DFT results

gas-phase reaction BEtCl2 → BEtCl + Cl by PBE0-D3(BJ) (remark: not checked against measurements) → bond-breaking enthalpy at 298 K 501.9 kJ mol⁻¹, ΔrS(298 K, 1 bar) 141 J/(mol K)
α-cristobalite SiO2(101) surface with 4.9 single silanols/nm², etch step (*O)2HfF2 + HF(g) + H2O(g) → (*O)HfF3 + *OH + H2O(g) (HF breaking the Hf-O back bond, with H2O as the proton's relay; once the site has reacted with 1 HF; Hf in place of the reacting Si atom; the site also has a dative bond to *OH), 1.63 nm² surface cell by rev-vdW-DF2//r²SCAN+rVV10 (remark: not checked against measurements) → total binding energy of the two coadsorbed reactants relative to the free molecules and surface (negative if bound) -1.48 eV, energy of the separated products relative to the separated reactants -0.49 eV, relative energy of the adsorbed product state (separated reactants = 0) -0.98 eV, E_des of the gaseous product 0.49 eV
interstitial H in amorphous InGaZnO4 (cooled at 3 K/ps), charge -1, with H bonded to In at 1.80 Å, Zn at 1.94 Å, Zn at 2.12 Å, and 2.17 Å from the nearest O by DFT-r2SCAN (remark: a learned potential made the glass; this method's wavenumbers just missed their lab check) → top harmonic frequency among the H vibrations 1583 cm-1, q_Bader(H) -0.44 e
loss of one O atom from adsorbed CCO to the Ru(10-11) surface, leaving C2* and O* by harmonic transition-state theory on rev-vdW-DF2 (remark: this method missed its lab check on barriers) → log10(k_f/s⁻¹) at 200 °C -3.1, log10(k_f/s⁻¹) at 300 °C -0.5, log10(k_f/s⁻¹) at 400 °C 1.4, log10 of the reverse rate constant in s⁻¹ at 300 °C, per site at unit coverages -1.5